Calculated properties

Co7Al (Fm-3m)
functional: DFT (r2SCAN)
net moment: 1.43 μB/atom

FeCoNi6 (P4/mmm)
functional: WC
net moment: 1.04 μB/atom

GeCu3O4 (Pc)
functional: DFT (PBEsol)
net moment: 0.12 μB/atom

V2MoS4Se2 (P3m1)
functional: OFR2
net moment: 0.20 μB/atom

FeAu (R-3m)
functional: DFT (PBEsol)
net moment: 1.43 μB/atom

Pt3Fe3Cu2 (Cmmm), in the Ni3Fe3Cu2 lattice
functional: DFT (PBEsol)
net moment: 1.06 μB/atom

PuCo3 (R-3m), under biaxial strain of +0.5% in the (0001) plane
functional: DFT (LDA)
remark: doubtful
net moment: 0.44 μB/atom

LiMnAs (P4/nmm), in the CrMnAs lattice
functional: revTPSS
net moment: 1.28 μB/atom

MnGeSb2O8 (Cmmm)
functional: DFT (r2SCAN)
remark: not the ground state
net moment: 0.41 μB/atom

TiVPtS6 (Cm), -3% biaxial strain in the (010) plane, other dimensions held
functional: r²SCAN+rVV10
net moment: 0.11 μB/atom

Mn2NiSn3 (Cmmm)
functional: hybrid DFT (HSE06)
net moment: 1.36 μB/atom

Ni3Fe (I4/mmm), in the Ni3Sn lattice
functional: DFT (PBEsol)
net moment: 1.21 μB/atom
measured: unstrained Ni3Fe (Cu3Au type, Pm-3m): saturation moment per atom 1.2 μB (0 K, ordered state)

W3VTe8 (P-6m2)
functional: BEEF-vdW
net moment: 0.08 μB/atom

Cr2FeGaN (P4/mmm)
functional: PBEsol+SOC
net moment: 0.28 μB/atom

GdLi2Au3 (P4/mmm)
functional: hybrid DFT (HSE06)
net moment: 1.24 μB/atom

Fe3Pt5CoNi (Pm)
functional: DFT (PBEsol)
net moment: 1.32 μB/atom

Co2Cu2Ni (P-1)
functional: optPBE-vdW
net moment: 0.72 μB/atom

LuV2O6 (C2/m)
functional: DFT (r2SCAN)
net moment: 0.11 μB/atom

UCo2Si2 (Fmmm)
functional: hybrid DFT (HSE06)
remark: doubtful: the run may have ended in a false, metastable or unconverged electronic or spin state
net moment: 0.00 μB/atom

Sc2IrCo (I41/amd)
functional: DFT (PBEsol)
net moment: 0.05 μB/atom

ordered Ag2FeSnSe3.5S0.5 (Pm), at 2 GPa
functional: PBEsol+SOC
net moment: 0.00 μB/atom

CaMnSb2 (P4/nmm), under biaxial strain of -1.5% in the (001) plane
functional: TASK
net moment: 0.00 μB/atom

CeMnOTe2 (C2/m)
functional: DFT (PBEsol)
net moment: 0.88 μB/atom

Fe2TlTe3 (Cmcm), ↑↓↑↓ spin order
functional: DFT (PBEsol)
net moment: 0.00 μB/atom